We ran GGA-PBEsol on AlGaSb₂ (space group R3m) and found that its lowest optical phonon at the zone centre (negative if imaginary) is 44.06 cm⁻¹.
We ran GGA-PBE on CsF₆Nb (space group R3̄) and found that its lowest optical phonon at the zone centre (negative if imaginary) is 28.54 cm⁻¹.
We ran GGA-PBEsol on PbSSeZn (space group P3m1) and found that its lowest optical phonon at the zone centre (negative if imaginary) is 23.56 cm⁻¹, its mean electronic relative permittivity is 8.206 and its long-wavelength refractive index (mean over directions) is 2.865.
We ran GGA-PBEsol on Fe₃RuSi₄ (space group R3) and found that its lowest optical phonon at the zone centre (negative if imaginary) is 189.1 cm⁻¹.
We ran GGA-PBE on LiZnF3 (space group Pm-3m) and found that its lowest optical phonon at the zone centre (negative if imaginary) is -195.3 cm⁻¹ and its birefringence (extraordinary less ordinary index) is 0.000.
When Nb₃W₄ (space group Cm) is calculated with PET-OMat-S (machine-learned potential), the lowest optical phonon at the zone centre (negative if imaginary) is 88.36 cm⁻¹.
When In3GaN4 (space group Pm) (+2.4% shear strain between [010] and [100]) is calculated with CHGNet 0.3.0 (machine-learned potential), the lowest optical phonon at the zone centre (negative if imaginary) is 68.88 cm⁻¹.
When AlN₂Sc (space group P4/mmm) is calculated with PET-OMat-S (machine-learned potential), the lowest optical phonon at the zone centre (negative if imaginary) is 148.6 cm⁻¹.
When β-AlGaO₃ (ε_biax = +3.6% in the (010) plane) is calculated with MACE-MPA-0+D3(BJ) (machine-learned potential), the lowest optical phonon at the zone centre (negative if imaginary) is 117.2 cm⁻¹.
We ran PET-OMat-S (machine-learned potential) on NbVO4 (space group I41md) and found that its lowest optical phonon at the zone centre (negative if imaginary) is 68.51 cm⁻¹.
When BBr₃Ca₃N₂ (space group R32) is calculated with PET-MAD-S 1.6 (machine-learned potential), the lowest optical phonon at the zone centre (negative if imaginary) is 51.88 cm⁻¹.
When Mo₄S₃Se₂Te₃ (space group Pm) is calculated with PET-OMAD-S+D3(BJ) (machine-learned potential), the lowest optical phonon at the zone centre (negative if imaginary) is 26.42 cm⁻¹.
When Cu2O (space group Pn-3m) (-0.75% uniaxial strain along [001]) is calculated with LDA+U, the lowest optical phonon at the zone centre (negative if imaginary) is 68.07 cm⁻¹.
We ran GGA-PBE on a freestanding sheet of SnTaTe₄ (in-plane ε_xx = ε_yy = +3%) and found that its lowest optical phonon at the zone centre (negative if imaginary) is -52.81 cm⁻¹.
We ran GGA-PBEsol on Li₈O₆Pt (space group R3̄) (pressurized to 10 GPa) and found that its lowest optical phonon at the zone centre (negative if imaginary) is 228.3 cm⁻¹, its mean electronic relative permittivity is 3.946, its long-wavelength refractive index (mean over directions) is 1.987 and its birefringence (extraordinary less ordinary index) is 0.028.
We ran PET-MAD-S 1.6 (machine-learned potential) on NbP (space group I4₁md) and found that its lowest optical phonon at the zone centre (negative if imaginary) is 177.3 cm⁻¹.